Computed values

According to DFT-r2SCAN, InAs (F-43m) with Si replacing 1.56% of the In atoms (2.8×10²⁰ cm⁻³) (regular array of uncharged dopant atoms, r2SCAN+rVV10-optimized cell of the undoped host, spin-orbit effects omitted) (remark: the same calculation in HSE06 missed its lab check) has a calculated host band gap change from the same number of free electrons alone (jellium countercharge, no dopant atoms) of -0.004 eV. At the DFT-r2SCAN level, F-substituted InGaZnO4 (R3m, 2.78% of the O sublattice, 1.4×10²¹ cm⁻³) (crystal with Ga and Zn in separate layers, periodic array of neutral dopants, site beside 1 Ga and 3 Zn, at the undoped r2SCAN lattice, site symmetry m, no spin-orbit coupling) (remark: the same calculation in HSE06 missed its lab check; another form is close in energy, and other methods may prefer it) shows a calculated host band gap change from the same number of free electrons alone (jellium countercharge, no dopant atoms) of -0.002 eV, an optical bandgap increase of the undoped host with as many excess electrons in a homogeneous neutralizing background of 1.355 eV, an optical mass of the pristine host at the same free-electron density with compensating jellium of 0.465 m_0 and a bare free-carrier plasmon energy of the impurity-free host with the same number of added electrons in jellium of 2.01 eV. According to DFT-r2SCAN, P42/mnm SnO2 containing 8.6×10²⁰ W atoms/cm³ in place of 3.12% of the Sn atoms (non-SOC calculation, ordered array of neutral impurities, host at its undoped r2SCAN lattice constants) (remark: the same calculation in HSE06 missed its lab check) has a calculated host band gap change from the same number of free electrons alone (jellium countercharge, no dopant atoms) of -0.005 eV, an optical bandgap increase of the undoped host with as many excess electrons in a homogeneous neutralizing background of 1.276 eV, an optical mass of the pristine host at the same free-electron density with compensating jellium of 0.376 m_0 and a bare free-carrier plasmon energy of the impurity-free host with the same number of added electrons in jellium of 1.78 eV. At the LAK on r2SCAN geometries level, heavily Al-doped 4H-SiC (P6_3mc) with 2.78% substitution on the Si sublattice (1.3×10²¹ cm⁻³) (uncharged dopants in a regular array, each on a hexagonal site next to 4 carbon atoms, r2SCAN lattice as before doping, 3m symmetry at the dopant, SOC ignored) (remark: the same calculation in HSE06 missed its lab check; another form is close in energy, and other methods may prefer it) shows a calculated shift in band-gap energy when the undoped host is given as many holes, balanced by a uniform negative background charge of 0.035 eV, a hole optical effective mass (undoped host, same hole concentration, jellium background) of 1.06 m_0 and an unscreened Drude plasma frequency of the pure host with equivalent jellium-compensated hole doping of 1.32 eV. According to TASK on r2SCAN geometries, Si3Ge (P-4m2) with Al on 6.25% of the Ge sites (7.5×10²⁰ cm⁻³) (ordered alloy, periodic array of neutral dopants, at the undoped r2SCAN lattice, no spin-orbit coupling) (remark: the same calculation in HSE06 missed its lab check) has a calculated shift in band-gap energy when the undoped host is given as many holes, balanced by a uniform negative background charge of 0.017 eV, a hole optical effective mass (undoped host, same hole concentration, jellium background) of 0.316 m_0 and an unscreened Drude plasma frequency of the pure host with equivalent jellium-compensated hole doping of 1.81 eV. At the DFT-r2SCAN level, heavily Ga-doped 4H-SiC (P6_3mc) with 2.78% substitution on the Si sublattice (1.3×10²¹ cm⁻³) (uncharged dopants in a regular array, each on a hexagonal site next to 4 carbon atoms, r2SCAN lattice as before doping, 3m symmetry at the dopant, SOC ignored) (remark: the same calculation in HSE06 missed its lab check; another form is close in energy, and other methods may prefer it) shows a calculated shift in band-gap energy when the undoped host is given as many holes, balanced by a uniform negative background charge of 0.033 eV, a hole optical effective mass (undoped host, same hole concentration, jellium background) of 1.07 m_0 and an unscreened Drude plasma frequency of the pure host with equivalent jellium-compensated hole doping of 1.31 eV. At the TASK on r2SCAN+rVV10 geometries level, WS2 (2H polytype, P63/mmc) containing 7.7×10²⁰ P atoms per cm³ on 2.08% of its S lattice sites (layered bulk crystal, periodic neutral dopants, pristine r2SCAN+rVV10 cell, no SOC) (remark: the same calculation in HSE06 missed its lab check) shows a calculated shift in band-gap energy when the undoped host is given as many holes, balanced by a uniform negative background charge of 0.005 eV, a hole optical effective mass (undoped host, same hole concentration, jellium background) of 0.761 m_0 and an unscreened Drude plasma frequency of the pure host with equivalent jellium-compensated hole doping of 1.18 eV. According to DFT-r2SCAN, Ga-doped Si3Ge (P-4m2, 1.5×10²¹ cm⁻³, 12.5% of Ge sites substituted) (ordered alloy phase, periodic dopants in the neutral charge state, undoped r2SCAN lattice vectors, spin-orbit effects omitted) (remark: the same calculation in HSE06 missed its lab check) has a calculated shift in band-gap energy when the undoped host is given as many holes, balanced by a uniform negative background charge of 0.032 eV, a hole optical effective mass (undoped host, same hole concentration, jellium background) of 0.376 m_0 and an unscreened Drude plasma frequency of the pure host with equivalent jellium-compensated hole doping of 2.35 eV. At the HSE06 on r2SCAN geometries level, SiGe (F-43m) with Sb on 6.25% of the Ge sites (1.5×10²¹ cm⁻³) (ordered alloy, periodic array of neutral dopants, at the undoped r2SCAN lattice, no spin-orbit coupling) (remark: this method missed its lab check) shows a calculated host band gap change from the same number of free electrons alone (jellium countercharge, no dopant atoms) of -0.057 eV. At the HSE06 on r2SCAN geometries level, beta-Ga2O3 (C2/m) containing 1.6×10²¹ zirconium atoms per cubic centimeter in place of 4.17% of its gallium atoms (charge-neutral periodic doping, site bonded to 6 oxygen atoms, cell fixed to the undoped r2SCAN lattice, dopant site symmetry m, no spin-orbit interaction) (remark: this method missed its lab check) shows a calculated host band gap change from the same number of free electrons alone (jellium countercharge, no dopant atoms) of -0.168 eV, an optical bandgap increase of the undoped host with as many excess electrons in a homogeneous neutralizing background of 1.290 eV, an optical mass of the pristine host at the same free-electron density with compensating jellium of 0.450 m_0 and a bare free-carrier plasmon energy of the impurity-free host with the same number of added electrons in jellium of 2.20 eV. According to LAK on r2SCAN geometries, the P42/mnm phase of SnO2 containing 1.7×10²¹ phosphorus atoms per cm³ in place of 6.25% of its tin atoms (non-SOC calculation, ordered array of neutral impurities, host at its undoped r2SCAN lattice constants) (remark: the same calculation in HSE06 missed its lab check) has a calculated host band gap change from the same number of free electrons alone (jellium countercharge, no dopant atoms) of -0.004 eV, an optical bandgap increase of the undoped host with as many excess electrons in a homogeneous neutralizing background of 1.777 eV, an optical mass of the pristine host at the same free-electron density with compensating jellium of 0.453 m_0 and a bare free-carrier plasmon energy of the impurity-free host with the same number of added electrons in jellium of 2.29 eV. At the DFT-r2SCAN level, β-Ga2O3 (C2/m) with Si on 2.5% of the Ga sites (9.5×10²⁰ cm⁻³) (periodic array of neutral dopants, site beside 4 O, at the undoped r2SCAN lattice, no spin-orbit coupling) (remark: the same calculation in HSE06 missed its lab check) shows a calculated host band gap change from the same number of free electrons alone (jellium countercharge, no dopant atoms) of -0.012 eV, an optical bandgap increase of the undoped host with as many excess electrons in a homogeneous neutralizing background of 1.039 eV, an optical mass of the pristine host at the same free-electron density with compensating jellium of 0.425 m_0 and a bare free-carrier plasmon energy of the impurity-free host with the same number of added electrons in jellium of 1.76 eV. According to r2SCAN on r2SCAN+rVV10 geometries, 2H-phase MoS2 (P63/mmc) with 12.5% substitution of Re for Mo (dopant density 2.3×10²¹ cm⁻³) (layered bulk crystal, periodic neutral dopants, pristine r2SCAN+rVV10 cell, no SOC) (remark: the same calculation in HSE06 missed its lab check) has a calculated host band gap change from the same number of free electrons alone (jellium countercharge, no dopant atoms) of -0.012 eV. According to DFT-r2SCAN, beta-Ga2O3 (C2/m) containing 1.6×10²¹ hafnium atoms per cubic centimeter in place of 4.17% of its gallium atoms (charge-neutral periodic doping, site bonded to 6 oxygen atoms, cell fixed to the undoped r2SCAN lattice, dopant site symmetry m, no spin-orbit interaction) (remark: the same calculation in HSE06 missed its lab check) has a calculated host band gap change from the same number of free electrons alone (jellium countercharge, no dopant atoms) of -0.020 eV, an optical bandgap increase of the undoped host with as many excess electrons in a homogeneous neutralizing background of 1.356 eV, an optical mass of the pristine host at the same free-electron density with compensating jellium of 0.483 m_0 and a bare free-carrier plasmon energy of the impurity-free host with the same number of added electrons in jellium of 2.13 eV. At the DFT-r2SCAN level, Al-doped ZnO (P63mc, 1.39% of Zn sites substituted, 5.9×10²⁰ cm⁻³) (non-SOC calculation, ordered array of neutral impurities, host at its undoped r2SCAN lattice constants) (remark: the same calculation in HSE06 missed its lab check) shows a calculated host band gap change from the same number of free electrons alone (jellium countercharge, no dopant atoms) of -0.012 eV, an optical bandgap increase of the undoped host with as many excess electrons in a homogeneous neutralizing background of 0.947 eV, an optical mass of the pristine host at the same free-electron density with compensating jellium of 0.395 m_0 and a bare free-carrier plasmon energy of the impurity-free host with the same number of added electrons in jellium of 1.43 eV. At the TASK on r2SCAN geometries level, Si3Ge (P-4m2) with a substitutional B concentration of 7.5×10²⁰/cm³ (2.08% of Si lattice sites) (ordered alloy, periodic array of neutral dopants, site beside 4 Si, at the undoped r2SCAN lattice, site symmetry -42m, no spin-orbit coupling) (remark: the same calculation in HSE06 missed its lab check; another form is close in energy, and other methods may prefer it) shows a calculated shift in band-gap energy when the undoped host is given as many holes, balanced by a uniform negative background charge of 0.017 eV, a hole optical effective mass (undoped host, same hole concentration, jellium background) of 0.316 m_0 and an unscreened Drude plasma frequency of the pure host with equivalent jellium-compensated hole doping of 1.81 eV. According to TASK on r2SCAN+rVV10 geometries, 2H-MoSe2 (P63/mmc) with As on 1% of the Se sites (3.2×10²⁰ cm⁻³) (bulk layered crystal, periodic array of neutral dopants, at the undoped r2SCAN+rVV10 lattice, no spin-orbit coupling) (remark: the same calculation in HSE06 missed its lab check) has a calculated shift in band-gap energy when the undoped host is given as many holes, balanced by a uniform negative background charge of 0.003 eV, a hole optical effective mass (undoped host, same hole concentration, jellium background) of 0.911 m_0 and an unscreened Drude plasma frequency of the pure host with equivalent jellium-compensated hole doping of 0.699 eV. According to TASK on r2SCAN geometries, Ga-doped Si (Fd-3m, 9.2×10²⁰ cm⁻³, 1.85 at.% substitutional Ga) (non-SOC calculation, ordered array of neutral impurities, host at its undoped r2SCAN lattice constants) (remark: the same calculation in HSE06 missed its lab check) has a calculated shift in band-gap energy when the undoped host is given as many holes, balanced by a uniform negative background charge of 0.020 eV, a hole optical effective mass (undoped host, same hole concentration, jellium background) of 0.339 m_0 and an unscreened Drude plasma frequency of the pure host with equivalent jellium-compensated hole doping of 1.93 eV. According to HSE06 on r2SCAN geometries, the 3C polytype of SiC (F-43m) with aluminum substituting for 3.7% of the silicon at a dopant density of 1.8×10²¹ cm⁻³ (non-SOC calculation, ordered array of neutral impurities, host at its undoped r2SCAN lattice constants) (remark: this method missed its lab check) has a calculated shift in band-gap energy when the undoped host is given as many holes, balanced by a uniform negative background charge of -0.016 eV, a hole optical effective mass (undoped host, same hole concentration, jellium background) of 0.676 m_0 and an unscreened Drude plasma frequency of the pure host with equivalent jellium-compensated hole doping of 1.91 eV. According to DFT-r2SCAN, Be-substituted GaAs (F-43m, Ga-site dopant fraction 6.25%, dopant concentration 1.4×10²¹ cm⁻³) (non-SOC calculation, ordered array of neutral impurities, host at its undoped r2SCAN lattice constants) (remark: the same calculation in HSE06 missed its lab check) has a calculated shift in band-gap energy when the undoped host is given as many holes, balanced by a uniform negative background charge of 0.012 eV, a blue shift of the absorption edge of the undoped host at the same hole concentration in jellium of 0.650 eV, a hole optical effective mass (undoped host, same hole concentration, jellium background) of 0.439 m_0 and an unscreened Drude plasma frequency of the pure host with equivalent jellium-compensated hole doping of 2.08 eV. According to DFT-r2SCAN, Bi-doped Ge (Fd-3m, 8.1×10²⁰ cm⁻³, 1.85 at.% substitutional Bi) (neutral dopants arranged periodically, fixed undoped r2SCAN cell, without spin-orbit interaction, E_c evaluated at L) (remark: the same calculation in HSE06 missed its lab check; the band edge that is followed isn't the host's outermost in this method) has a calculated host band gap change from the same number of free electrons alone (jellium countercharge, no dopant atoms) of -0.008 eV. According to HSE06 on r2SCAN geometries, Sn-substituted GaAs (F-43m, Ga-site dopant fraction 6.25%, dopant concentration 1.4×10²¹ cm⁻³) (non-SOC calculation, ordered array of neutral impurities, host at its undoped r2SCAN lattice constants) (remark: this method missed its lab check) has a calculated host band gap change from the same number of free electrons alone (jellium countercharge, no dopant atoms) of -0.014 eV. According to DFT-r2SCAN, β-Ga2O3 (C2/m) containing Cl_O defects at 9.5×10²⁰ cm⁻³ (1.67% of all O sites) (periodic array of neutral dopants, site beside 3 Ga (1 of them tetrahedral), at the undoped r2SCAN lattice, no spin-orbit coupling) (remark: the same calculation in HSE06 missed its lab check) has a calculated host band gap change from the same number of free electrons alone (jellium countercharge, no dopant atoms) of -0.012 eV, an optical bandgap increase of the undoped host with as many excess electrons in a homogeneous neutralizing background of 1.039 eV, an optical mass of the pristine host at the same free-electron density with compensating jellium of 0.425 m_0 and a bare free-carrier plasmon energy of the impurity-free host with the same number of added electrons in jellium of 1.76 eV. According to DFT-r2SCAN, Sb-substituted 4H-SiC (P63mc, dopant concentration 7.6×10²⁰ cm⁻³, 1.56% of Si positions) (uncharged dopants in a regular array, each on a hexagonal site next to 4 carbon atoms, r2SCAN lattice as before doping, 3m symmetry at the dopant, SOC ignored) (remark: the same calculation in HSE06 missed its lab check; another form is close in energy, and other methods may prefer it) has a calculated host band gap change from the same number of free electrons alone (jellium countercharge, no dopant atoms) of -0.006 eV, an optical mass of the pristine host at the same free-electron density with compensating jellium of 0.420 m_0 and a bare free-carrier plasmon energy of the impurity-free host with the same number of added electrons in jellium of 1.58 eV.